CdS (P63mc), Ca on Cd's site at the I2 stacking fault on (0001), charge 0 by DFT (r2SCAN) → calcium Bader net charge at the nearest site to the fault plane 1.52 e, nearest-neighbour distance of Ca at the site closest to the fault plane 2.682 Å, Bader charge of Ca far from the fault 1.52 e, d$_{NN}$(Ca) far from the fault 2.68 Å, relaxation volume Ω$_{rel}$ in the bulk-like region distant from the fault 10.0 Å3
cubic CaF$_2$, ($\mathrm{O_{F}}$ + $\mathrm{V_{F}}$) complex, charge 0, atom: Ca with 1 O at 2.21 Å and 6 F at 2.31 to 2.42 Å, 2.2 Å from the defect by DFT (r2SCAN) → ground-state partial charge on calcium from Bader analysis 1.64 e, defect-induced change in the Bader charge on calcium -0.05 e